Relaxed structures from a DFT study of CH3CH2O adsorbed on Mo(110) precovered with 1.7 C6H6 per nm²

They can include metastable forms and reference structures, such as a clean host or a free molecule. Learned potentials proposed many of the starting structures, and made any amorphous part.

A slab (C20H23Mo100O), relaxed in rev-vdW-DF2 with the first 50 atoms held:
144
Lattice="13.6343 0 0 -4.5448 12.8545 0 0 0 25" pbc="T T F"
Mo 0 0 6
Mo 2.727 0 6
Mo 5.454 0 6
Mo 8.181 0 6
Mo 10.907 0 6
Mo -0.909 2.571 6
Mo 1.818 2.571 6
Mo 4.545 2.571 6
Mo 7.272 2.571 6
Mo 9.998 2.571 6
Mo -1.818 5.142 6
Mo 0.909 5.142 6
Mo 3.636 5.142 6
Mo 6.363 5.142 6
Mo 9.089 5.142 6
Mo -2.727 7.713 6
Mo 0 7.713 6
Mo 2.727 7.713 6
Mo 5.454 7.713 6
Mo 8.181 7.713 6
Mo -3.636 10.284 6
Mo -0.909 10.284 6
Mo 1.818 10.284 6
Mo 4.545 10.284 6
Mo 7.272 10.284 6
Mo 0.909 1.286 8.226
Mo 3.636 1.286 8.226
Mo 6.363 1.286 8.226
Mo 9.089 1.286 8.226
Mo 11.816 1.286 8.226
Mo 0 3.856 8.226
Mo 2.727 3.856 8.226
Mo 5.454 3.856 8.226
Mo 8.181 3.856 8.226
Mo 10.907 3.856 8.226
Mo -0.909 6.427 8.226
Mo 1.818 6.427 8.226
Mo 4.545 6.427 8.226
Mo 7.272 6.427 8.226
Mo 9.999 6.427 8.226
Mo -1.818 8.998 8.226
Mo 0.909 8.998 8.226
Mo 3.636 8.998 8.226
Mo 6.363 8.998 8.226
Mo 9.089 8.998 8.226
Mo -2.727 11.569 8.226
Mo 0 11.569 8.226
Mo 2.727 11.569 8.226
Mo 5.454 11.569 8.226
Mo 8.181 11.569 8.226
Mo 0.016 0.009 10.448
Mo 4.552 2.568 10.432
Mo 10.001 2.556 10.438
Mo -1.808 5.14 10.441
Mo 0.886 5.148 10.434
Mo 6.385 5.144 10.441
Mo 0.009 7.703 10.436
Mo 8.162 7.713 10.448
Mo 7.278 10.277 10.444
Mo -1.814 12.84 10.447
Mo 5.441 0.003 10.459
Mo 8.162 0.015 10.458
Mo 1.812 2.577 10.473
Mo 7.267 2.583 10.458
Mo 12.708 2.57 10.461
Mo 3.643 5.141 10.466
Mo 9.103 5.125 10.467
Mo 2.73 7.707 10.472
Mo 5.442 7.707 10.464
Mo 10.902 7.715 10.473
Mo -3.64 10.299 10.456
Mo -0.899 10.278 10.459
Mo 1.83 10.28 10.451
Mo 4.558 10.292 10.457
Mo 6.38 12.846 10.47
Mo 0.914 1.263 12.56
Mo 9.11 1.272 12.566
Mo 11.84 1.283 12.593
Mo 8.191 3.821 12.586
Mo 2.698 3.867 12.565
Mo 4.607 6.393 12.594
Mo 7.277 6.414 12.575
Mo 9.967 6.423 12.579
Mo 1.829 6.472 12.617
Mo -1.796 8.992 12.575
Mo 0.84 9.045 12.586
Mo 3.583 9.005 12.634
Mo 2.757 11.502 12.604
Mo -2.711 11.562 12.585
Mo 0.026 11.565 12.594
Mo 5.409 11.595 12.609
Mo 3.662 1.274 12.686
Mo 6.389 1.261 12.748
Mo 0.034 3.836 12.749
Mo 5.457 3.845 12.68
Mo 10.92 3.859 12.685
Mo -0.859 6.399 12.697
Mo 6.398 9.013 12.672
Mo 9.138 8.971 12.746
Mo 8.179 11.562 12.682
O 3.34 7.277 14.07
C 3.851 3.059 14.605
C 11.054 5.549 14.614
C 6.626 10.824 14.608
C 6.309 2.868 14.84
C 12.091 3.312 14.836
H 2.96 3.681 14.848
C 9.082 10.609 14.839
C 4.88 0.821 14.885
C 6.203 1.417 14.932
C 3.695 1.629 14.873
C 5.139 3.703 14.863
C -0.218 3.917 14.942
C 10.907 4.122 14.875
C -0.129 5.366 14.927
C -1.293 6.195 14.88
H 10.154 6.16 14.855
C 7.634 8.579 14.895
C 8.962 9.159 14.935
C 6.458 9.392 14.864
H 5.741 11.45 14.868
C 7.919 11.45 14.87
H 12.002 2.266 15.161
H 7.255 3.311 15.178
H 7.535 7.54 15.231
H -3.596 11.043 15.163
H 0.247 12.637 15.225
H 2.78 1.253 15.335
H 9.992 3.73 15.323
H 0.8 5.805 15.298
H -1.268 7.184 15.344
H 5.538 9.041 15.331
H 7.971 12.436 15.335
H 7.009 0.86 15.415
H 0.569 3.352 15.447
H 5.18 4.678 15.353
H 9.763 8.603 15.428
C 3.402 7.155 15.507
H 3.088 6.127 15.766
H 4.458 7.269 15.811
H 1.473 8.08 15.848
H 2.846 9.208 15.904
C 2.52 8.191 16.172
H 2.563 8.081 17.267

A slab (C20H23Mo100O), relaxed in rev-vdW-DF2 with the first 50 atoms held:
144
Lattice="13.6343 0 0 -4.5448 12.8545 0 0 0 25" pbc="T T F"
Mo 0 0 6
Mo 2.727 0 6
Mo 5.454 0 6
Mo 8.181 0 6
Mo 10.907 0 6
Mo -0.909 2.571 6
Mo 1.818 2.571 6
Mo 4.545 2.571 6
Mo 7.272 2.571 6
Mo 9.998 2.571 6
Mo -1.818 5.142 6
Mo 0.909 5.142 6
Mo 3.636 5.142 6
Mo 6.363 5.142 6
Mo 9.089 5.142 6
Mo -2.727 7.713 6
Mo 0 7.713 6
Mo 2.727 7.713 6
Mo 5.454 7.713 6
Mo 8.181 7.713 6
Mo -3.636 10.284 6
Mo -0.909 10.284 6
Mo 1.818 10.284 6
Mo 4.545 10.284 6
Mo 7.272 10.284 6
Mo 0.909 1.286 8.226
Mo 3.636 1.286 8.226
Mo 6.363 1.286 8.226
Mo 9.089 1.286 8.226
Mo 11.816 1.286 8.226
Mo 0 3.856 8.226
Mo 2.727 3.856 8.226
Mo 5.454 3.856 8.226
Mo 8.181 3.856 8.226
Mo 10.907 3.856 8.226
Mo -0.909 6.427 8.226
Mo 1.818 6.427 8.226
Mo 4.545 6.427 8.226
Mo 7.272 6.427 8.226
Mo 9.999 6.427 8.226
Mo -1.818 8.998 8.226
Mo 0.909 8.998 8.226
Mo 3.636 8.998 8.226
Mo 6.363 8.998 8.226
Mo 9.089 8.998 8.226
Mo -2.727 11.569 8.226
Mo 0 11.569 8.226
Mo 2.727 11.569 8.226
Mo 5.454 11.569 8.226
Mo 8.181 11.569 8.226
Mo -0.901 2.573 10.434
Mo 4.551 2.572 10.444
Mo 7.258 2.59 10.448
Mo 0.899 5.132 10.424
Mo 9.083 5.128 10.446
Mo 6.374 5.154 10.449
Mo 10.904 7.716 10.434
Mo -0.904 10.29 10.446
Mo 4.55 10.296 10.416
Mo 6.365 12.849 10.433
Mo 5.433 0.003 10.456
Mo 8.169 0.007 10.471
Mo 13.626 0.014 10.461
Mo 1.829 2.559 10.477
Mo 10.006 2.568 10.456
Mo 3.637 5.141 10.482
Mo 11.808 5.145 10.463
Mo -0.005 7.709 10.471
Mo 2.728 7.71 10.461
Mo 5.446 7.718 10.477
Mo 8.189 7.695 10.456
Mo -3.635 10.293 10.477
Mo 1.829 10.283 10.459
Mo 7.272 10.274 10.474
Mo -1.826 12.842 10.455
Mo 0.905 1.267 12.589
Mo 9.069 1.326 12.572
Mo 8.206 3.848 12.573
Mo 0 3.869 12.577
Mo 2.662 3.878 12.598
Mo 10.927 3.863 12.579
Mo -0.825 6.392 12.61
Mo 4.601 6.402 12.612
Mo 7.257 6.455 12.593
Mo 0.849 9.049 12.578
Mo 3.595 9.005 12.631
Mo 6.349 9.006 12.568
Mo 2.748 11.514 12.568
Mo -2.722 11.578 12.572
Mo 0.01 11.56 12.595
Mo 3.649 1.29 12.69
Mo 6.389 1.259 12.748
Mo 11.807 1.29 12.67
Mo 5.46 3.851 12.684
Mo 10.005 6.418 12.661
Mo 1.81 6.45 12.662
Mo -1.836 8.976 12.696
Mo 5.467 11.57 12.685
Mo 9.086 8.998 12.754
Mo 8.175 11.571 12.751
O 3.312 7.316 14.058
C 10.225 0.623 14.61
C 3.82 3.01 14.612
C -2.026 7.146 14.609
C 12.677 0.421 14.829
H 9.344 1.261 14.847
C 9.15 7.309 14.824
C 4.863 0.775 14.854
C 11.512 1.254 14.867
C 6.185 1.381 14.931
C 3.675 1.581 14.878
C 6.278 2.832 14.875
H 2.923 3.623 14.864
C 5.108 3.659 14.87
H -1.132 6.524 14.855
C 10.327 6.491 14.851
C -1.878 8.574 14.879
C 9.241 8.762 14.928
C -3.071 9.368 14.886
C 6.69 11.236 14.891
C 8.021 11.822 14.929
C 5.508 12.046 14.862
H -0.005 0.861 15.159
H 7.22 3.278 15.216
H 8.203 6.859 15.154
H 6.585 10.206 15.25
H -2.982 10.403 15.234
H 0.237 12.586 15.184
H 2.765 1.196 15.341
H 11.565 2.256 15.298
H 10.295 5.495 15.297
H 4.596 11.682 15.34
H 6.982 0.823 15.428
H 5.14 4.638 15.352
H -0.972 8.953 15.356
C 3.378 7.256 15.502
H 8.447 9.278 15.469
H 8.804 11.296 15.477
H 3.314 6.191 15.789
H 1.277 7.649 15.814
H 4.368 7.646 15.797
H 2.307 9.111 15.805
C 2.253 8.057 16.123
H 2.321 8.014 17.221

A slab (C20H23Mo100O), relaxed in rev-vdW-DF2 with the first 50 atoms held:
144
Lattice="13.6343 0 0 -4.5448 12.8545 0 0 0 25" pbc="T T F"
Mo 0 0 6
Mo 2.727 0 6
Mo 5.454 0 6
Mo 8.181 0 6
Mo 10.907 0 6
Mo -0.909 2.571 6
Mo 1.818 2.571 6
Mo 4.545 2.571 6
Mo 7.272 2.571 6
Mo 9.998 2.571 6
Mo -1.818 5.142 6
Mo 0.909 5.142 6
Mo 3.636 5.142 6
Mo 6.363 5.142 6
Mo 9.089 5.142 6
Mo -2.727 7.713 6
Mo 0 7.713 6
Mo 2.727 7.713 6
Mo 5.454 7.713 6
Mo 8.181 7.713 6
Mo -3.636 10.284 6
Mo -0.909 10.284 6
Mo 1.818 10.284 6
Mo 4.545 10.284 6
Mo 7.272 10.284 6
Mo 0.909 1.286 8.226
Mo 3.636 1.286 8.226
Mo 6.363 1.286 8.226
Mo 9.089 1.286 8.226
Mo 11.816 1.286 8.226
Mo 0 3.856 8.226
Mo 2.727 3.856 8.226
Mo 5.454 3.856 8.226
Mo 8.181 3.856 8.226
Mo 10.907 3.856 8.226
Mo -0.909 6.427 8.226
Mo 1.818 6.427 8.226
Mo 4.545 6.427 8.226
Mo 7.272 6.427 8.226
Mo 9.999 6.427 8.226
Mo -1.818 8.998 8.226
Mo 0.909 8.998 8.226
Mo 3.636 8.998 8.226
Mo 6.363 8.998 8.226
Mo 9.089 8.998 8.226
Mo -2.727 11.569 8.226
Mo 0 11.569 8.226
Mo 2.727 11.569 8.226
Mo 5.454 11.569 8.226
Mo 8.181 11.569 8.226
Mo 0.016 0.009 10.447
Mo 4.552 2.568 10.432
Mo 10.001 2.556 10.438
Mo -1.808 5.141 10.44
Mo 0.886 5.148 10.434
Mo 6.386 5.144 10.441
Mo 0.009 7.703 10.436
Mo 8.162 7.713 10.448
Mo 7.278 10.277 10.444
Mo -1.814 12.84 10.447
Mo 5.441 0.003 10.459
Mo 8.162 0.015 10.458
Mo 1.812 2.577 10.473
Mo 7.267 2.583 10.458
Mo 12.708 2.57 10.461
Mo 3.643 5.141 10.466
Mo 9.103 5.125 10.466
Mo 2.73 7.708 10.472
Mo 5.443 7.707 10.464
Mo 10.902 7.715 10.473
Mo -3.64 10.299 10.456
Mo -0.899 10.278 10.459
Mo 1.83 10.28 10.451
Mo 4.558 10.292 10.457
Mo 6.38 12.846 10.47
Mo 0.914 1.264 12.56
Mo 9.11 1.272 12.565
Mo 11.84 1.283 12.594
Mo 8.191 3.82 12.587
Mo 2.698 3.867 12.565
Mo 4.607 6.393 12.594
Mo 7.278 6.414 12.576
Mo 9.966 6.422 12.579
Mo 1.829 6.472 12.615
Mo -1.797 8.992 12.575
Mo 0.84 9.045 12.587
Mo 3.583 9.006 12.634
Mo 2.757 11.502 12.604
Mo -2.711 11.562 12.585
Mo 0.026 11.565 12.594
Mo 5.409 11.594 12.609
Mo 3.661 1.275 12.686
Mo 6.388 1.26 12.748
Mo 0.034 3.837 12.748
Mo 5.457 3.845 12.68
Mo 10.92 3.86 12.685
Mo -0.858 6.398 12.697
Mo 6.399 9.013 12.672
Mo 9.138 8.972 12.746
Mo 8.178 11.563 12.681
O 3.337 7.279 14.068
C 3.849 3.057 14.605
C 11.049 5.543 14.613
C 6.627 10.823 14.608
C 6.308 2.867 14.84
C 12.087 3.305 14.829
H 2.958 3.679 14.848
C 9.084 10.612 14.84
C 4.879 0.82 14.884
C 6.203 1.416 14.932
C 3.694 1.627 14.873
C 5.137 3.701 14.863
C -0.223 3.91 14.941
C 10.901 4.115 14.874
C -0.134 5.359 14.93
C -1.297 6.189 14.88
H 10.149 6.153 14.855
C 7.638 8.579 14.895
C 8.965 9.162 14.935
C 6.461 9.391 14.864
H 5.741 11.449 14.868
C 7.919 11.451 14.87
H 11.998 2.259 15.153
H 7.253 3.31 15.179
H 7.542 7.54 15.231
H -3.596 11.047 15.163
H 0.247 12.636 15.224
H 2.779 1.25 15.335
H 9.988 3.723 15.323
H 0.795 5.798 15.303
H -1.274 7.177 15.345
H 5.542 9.038 15.332
H 7.97 12.438 15.333
H 7.008 0.859 15.415
H 0.564 3.345 15.447
H 5.178 4.676 15.353
H 9.768 8.607 15.425
C 3.392 7.158 15.505
H 3.09 6.126 15.762
H 4.444 7.286 15.816
H 1.448 8.058 15.832
H 2.807 9.204 15.901
C 2.492 8.182 16.164
H 2.528 8.07 17.258

A slab (C20H23Mo100O), relaxed in rev-vdW-DF2 with the first 50 atoms held:
144
Lattice="13.6343 0 0 -4.5448 12.8545 0 0 0 25" pbc="T T F"
Mo 0 0 6
Mo 2.727 0 6
Mo 5.454 0 6
Mo 8.181 0 6
Mo 10.907 0 6
Mo -0.909 2.571 6
Mo 1.818 2.571 6
Mo 4.545 2.571 6
Mo 7.272 2.571 6
Mo 9.998 2.571 6
Mo -1.818 5.142 6
Mo 0.909 5.142 6
Mo 3.636 5.142 6
Mo 6.363 5.142 6
Mo 9.089 5.142 6
Mo -2.727 7.713 6
Mo 0 7.713 6
Mo 2.727 7.713 6
Mo 5.454 7.713 6
Mo 8.181 7.713 6
Mo -3.636 10.284 6
Mo -0.909 10.284 6
Mo 1.818 10.284 6
Mo 4.545 10.284 6
Mo 7.272 10.284 6
Mo 0.909 1.286 8.226
Mo 3.636 1.286 8.226
Mo 6.363 1.286 8.226
Mo 9.089 1.286 8.226
Mo 11.816 1.286 8.226
Mo 0 3.856 8.226
Mo 2.727 3.856 8.226
Mo 5.454 3.856 8.226
Mo 8.181 3.856 8.226
Mo 10.907 3.856 8.226
Mo -0.909 6.427 8.226
Mo 1.818 6.427 8.226
Mo 4.545 6.427 8.226
Mo 7.272 6.427 8.226
Mo 9.999 6.427 8.226
Mo -1.818 8.998 8.226
Mo 0.909 8.998 8.226
Mo 3.636 8.998 8.226
Mo 6.363 8.998 8.226
Mo 9.089 8.998 8.226
Mo -2.727 11.569 8.226
Mo 0 11.569 8.226
Mo 2.727 11.569 8.226
Mo 5.454 11.569 8.226
Mo 8.181 11.569 8.226
Mo 1.819 2.58 10.445
Mo 7.269 2.564 10.439
Mo 0.922 5.122 10.434
Mo 3.626 5.148 10.436
Mo 9.093 5.144 10.425
Mo -2.729 7.72 10.432
Mo -0.91 10.298 10.435
Mo 4.565 10.292 10.437
Mo 0.908 12.844 10.436
Mo 9.078 12.849 10.434
Mo 2.713 0.006 10.473
Mo 8.162 0.001 10.462
Mo 10.888 0.022 10.468
Mo -0.898 2.552 10.457
Mo 4.542 2.571 10.48
Mo 9.99 2.592 10.458
Mo -1.809 5.131 10.479
Mo 6.371 5.144 10.467
Mo -0.002 7.717 10.467
Mo 2.718 7.709 10.472
Mo 5.443 7.724 10.453
Mo 8.187 7.696 10.461
Mo -3.621 10.282 10.458
Mo 1.832 10.276 10.483
Mo 7.293 10.275 10.462
Mo 3.661 1.234 12.587
Mo 11.828 1.279 12.589
Mo 10.905 3.834 12.567
Mo 5.43 3.895 12.59
Mo -0.888 6.399 12.562
Mo 4.618 6.386 12.586
Mo 1.861 6.455 12.617
Mo 7.256 6.458 12.585
Mo 6.299 9.008 12.597
Mo 0.859 9.053 12.605
Mo 5.451 11.53 12.586
Mo -2.758 11.558 12.58
Mo 0.003 11.563 12.575
Mo 2.756 11.571 12.578
Mo 8.166 11.572 12.564
Mo 0.916 1.288 12.683
Mo 6.369 1.297 12.703
Mo 9.121 1.259 12.74
Mo 8.191 3.846 12.662
Mo -0.027 3.879 12.747
Mo 2.691 3.884 12.701
Mo 9.983 6.455 12.668
Mo -1.825 8.993 12.686
Mo 3.655 8.966 12.664
Mo 9.061 9.016 12.75
O 2.136 8.151 14.066
C 2.433 1.966 14.617
C 6.628 3.1 14.616
C -2.052 7.2 14.603
C -0.024 2.191 14.823
C 9.085 2.882 14.823
H -1.174 6.561 14.848
C 7.635 0.853 14.892
C 1.137 1.349 14.875
H 3.305 1.321 14.868
C 8.966 1.432 14.925
C 6.461 1.673 14.89
C 2.609 3.398 14.882
C 0.099 3.644 14.932
H 5.758 3.743 14.876
C 7.928 3.731 14.852
C 1.434 4.214 14.924
C 10.28 6.58 14.853
C 9.129 7.441 14.855
C -1.866 8.626 14.871
C 9.262 8.887 14.932
C -3.035 9.459 14.856
H 12.653 1.753 15.14
H 10.045 3.31 15.147
H 8.171 7.026 15.193
H -2.925 10.495 15.201
H 2.995 12.671 15.234
H 1.072 0.353 15.317
H 7.977 4.708 15.335
H 1.533 5.236 15.299
H 10.226 5.606 15.344
H 9.768 0.869 15.408
H 5.555 1.309 15.375
H 3.513 3.746 15.386
H -0.695 4.194 15.445
H -0.955 8.982 15.354
H 8.469 9.46 15.416
C 2.059 8.22 15.507
H 3.414 6.557 15.828
H 1.139 7.688 15.813
H 4.195 8.158 15.838
H 1.955 9.285 15.779
C 3.291 7.607 16.14
H 3.207 7.638 17.238
